A nearest-neighbor $\mathrm{C_{Si}}$–$\mathrm{Sn_{Si}}$ pair in α-quartz silica (charge 0, atom: C with 4 O at 1.39 to 1.40 Å, part of the defect) was studied in r2SCAN ΔSCF (remark: such values missed their lab check), where its C 1s core-level binding energy shift relative to substitutional C on the Si site in charge state 0 equals -0.38 eV, its initial-state component of the C 1s XPS chemical shift, referenced to carbon substituting for silicon in the 0 charge state equals -0.28 eV and its final-state screening term in ΔE$_B$(C 1s) relative to C_Si(q = 0) equals -0.10 eV.

An In atom (bonded to 6 O; to 5 O without the defect; 3.09 Å from the defect) at an O vacancy (charge 0; the missing O was bonded to 3 In and 1 Zn; nearest metals Zn at 1.7 Å, In at 1.8 Å, In at 2.6 Å, In at 3.1 Å and In at 3.3 Å) in a-InGaZnO$_4$ obtained at a quenching rate of 3 K ps⁻¹ was studied in LAK on r2SCAN geometries (remark: such values missed their lab check, which had only other elements; a learned potential made the glass), where its indium-115 quadrupolar coupling C_Q equals 270 MHz.

Within r2SCAN+rVV10, the removal of one surface atom as RuCl4(g) on Cl-adsorbed Ru(0001) (θ = 11.9 Cl/nm², initially adsorbate-free surface) (simulation cell with a 0.76 nm² cross-section parallel to the surface) (remark: not checked against measurements; an upper bound) is found to have an E$_{rem}$, lowest value among the sites found, any ligands sourced from the surface of 4.27 eV.